[rev-vdW-DF2] elementary step Si₂H₆(ads) + Cl(ads) → SiH₃SiH₂(ads) + HCl(ads) on Si-terminated TaSi₂(101̄2) at a precoverage of 9.2 Cl nm⁻², surface cell area 1.53 nm² (remark: the layer has a lower arrangement that the search missed; the barrier may be too high, as the path starts above the reactants' lowest state; the surface itself rearranges; may include a further rebuilding of the surface; the layer is metastable): d(Si–H) at the transition state for the bond being cleaved = 1.87 angstrom, H–Cl distance in the transition state, forming bond = 1.71 angstrom, transition-state imaginary-mode wavenumber with immobile slab atoms, sign dropped = 883 1/cm, net QTAIM charge on the adsorbate in the transition state = -0.23 e, zero-point energy contribution to the forward activation barrier = -0.08 eV
[HSE06] HfO₂ (Pca2₁), Sc at the Hf position next to a H interstitial defect, lowest-energy configuration for each charge state (remark: not checked against measurements): lowest principal elastic dipole moment at charge -2 and E_F = E_v (positive sign: defect expands the lattice) = -1.1 eV, P_2 (principal elastic dipole components ordered P_1 ≤ P_2 ≤ P_3, positive = expansive), q = -2, E_F = E_VBM = 8.1 eV, largest elastic dipole eigenvalue at charge -2, Fermi energy at the valence-band maximum (positive if the lattice expands) = 12.4 eV
[HSE06] 3C-SiC (F-43m), B on C's site next to interstitial H, 3C polytype, charge +1, spin 1/2, about C2v symmetry, nucleus: H with 1 B at 1.18 Å and 2 Si at 1.72 Å, part of the defect, 1.18 Å from the atom with the most spin (remark: probably depends on the cell's size): ¹H principal hyperfine coupling constant (smallest in magnitude) = -1.21 MHz, middle principal ¹H HFC value by magnitude = -10.3 MHz, ¹H HFC A_zz (principal value of largest magnitude) = -20.0 MHz
[BEEF-vdW on rev-vdW-DF2 geometries] uncoated TiN(100) substrate, ordered monolayer of the thiol C8H18S (R-SH → RS* + ½ H2, R = octyl) (remark: this kind of calculation missed its lab check): surface coverage that minimizes the energy per molecule (out of 3.2, 3.74 and 4.48) = 3.20 molecules/nm²